DFT results

CdAs2 (cadmium diarsenide) [P4_12_12], (001) facet, 5.1 Å film | hybrid DFT (HSE06) | VBM depth below vacuum: 4.96 eV
FeRhCu2 [I-4m2] | OFR2 | net magnetization: 0.92 μB per atom
PtCu8 [I4/mmm] | DFT-PBEsol | calculated electronic band gap: 0.00 eV
Mn3P(110) slab [I-4], 12.4 Å film | DFT-PBEsol (remark: doubtful) | ⟨d_NN⟩: 2.238 Å | extent of the slab's atomic coordinates along the surface normal: 10.93 Å | minimum nearest-neighbour distance: 2.209 Å